Calculated properties

Within r2SCAN, PuInOS2 (space group P4/nmm, #129) is found to have a Pu-site μ_spin magnitude (incl. SOC) of 3.92 μ_B and a total spin magnetic moment with spin-orbit coupling of 4.43 μB per formula unit. Fe4Cu3PrO12 (space group Im-3, #204) was studied in r²SCAN+U shifted to the HSE06 gap (remark: 4f levels left out), where its n∞ equals 2.78, its optical permittivity ε_opt equals 7.74, its refractive index n (λ = 589 nm) equals 3.74, its photon energy hν at the 1 per micron onset of direct absorption equals 2.13 eV, its computed absorption onset relative to the band gap equals 0.00 eV and its photon energy hν at the 10 per micron onset of direct absorption equals 2.26 eV. Sc3AuGa5 (space group P-62m) was studied in r2SCAN, where its electronic DOS at the Fermi energy equals 0.33 per eV per atom. Ga5LaCa4 (space group P4/mmm, #123) was studied in r2SCAN, where its λ_dip (reflectance) equals 440 nm and its minimum reflectance of the dip equals 55 %. Within r2SCAN, BaIn3Ga (space group I4mm) is found to have an abs(CQ) for Ga of 4.96 MHz and a highest NQR transition frequency for Ga of 2.48 MHz. Within r2SCAN, AlMn3Ta2 (space group P63/mmc, #194) is found to have a plasma frequency ωp of 1.87 eV, a square root of the mean-square Fermi velocity of 2.05 ×10⁵ m/s, a resistivity–mean free path product (ρλ) of 30.3 ×10⁻¹⁶ Ω m², a smallest intraband plasma frequency of 1.60 eV, a maximum plasma energy ħω_p of 1.99 eV and a product of resistivity and electron mean free path along the most favourable axis of 26.2 ×10⁻¹⁶ Ω m². Within r2SCAN, ScNiPdAu (space group I-4m2) is found to have a ħω_p (intraband, unscreened) of 4.36 eV, a minimum unscreened plasma energy over polarizations of 3.63 eV, a lowest plasmon energy ħω_pl of 11.00 eV, a solar absorptance of an opaque sample of 44 %, a daylight transmittance of a 10 nm film of 22 % and a width of the photon-energy range with hyperbolic dispersion of 0.00 eV. PdNa2H4 (space group I4/mmm, #139) was studied in r2SCAN, where its modulus of elasticity in shear equals 12.7 GPa, its E-modulus equals 32.3 GPa, its lateral contraction ratio ν equals 0.27, its density equals 2.87 g/cm^3, its bulk modulus of elasticity equals 23.8 GPa and its elastic anisotropy index Aᵁ equals 1.1. Within HSE06, C14H14AgN5O3 (space group P2/c, #13) is found to have a computed direct gap Eg^dir of 3.11 eV and a computed Eg (with SOC) of 2.95 eV. Within r2SCAN, Au3PtZr2 (space group P4mm, #99) is found to have an electronic DOS at the Fermi energy of 0.33 per eV per atom. Ba2Ag2SeS2 (space group C2/m) was studied in r²SCAN+rVV10 shifted to the HSE06 gap, where its computed absorption onset relative to the band gap equals 0.20 eV, its photon energy hν at the 10 per micron onset of direct absorption equals 2.83 eV, its α_direct at λ = 589 nm equals 0.40 per μm and its limiting efficiency of a 0.5-micrometre-thick solar cell based on the direct absorption spectrum equals 17.2 %. Within r2SCAN, GaInCa2F8 (space group P2/m, #10) is found to have a mean atoms-in-molecules (AIM) charge on Ca of 1.70 e, a mean atoms-in-molecules (AIM) charge on In of 0.96 e, a mean atoms-in-molecules (AIM) charge on Ga of 2.21 e and a mean atoms-in-molecules (AIM) charge on F of -0.82 e. Mn2FeCuN (space group P4/mmm) was studied in r²SCAN + SOC, where its MCA constant equals -1.05 MJ/m³, its anisotropy energy E_ani equals -0.13 meV per magnetic atom and its spin-only magnetisation equals 1.93 T. B4 magnesia was studied in r2SCAN, where its hole eff. mass (ab plane) equals 6.0 m0 and its hole mass parallel to the c-axis equals 0.69 m0. Within r2SCAN, RuAg2LiF8 (space group P2/m, #10) is found to have a formation enthalpy of -1.89 eV atom⁻¹. Ce2PO2 (space group P-3m1, #164) was studied in r2SCAN, where its computed energy gap equals 0.00 eV.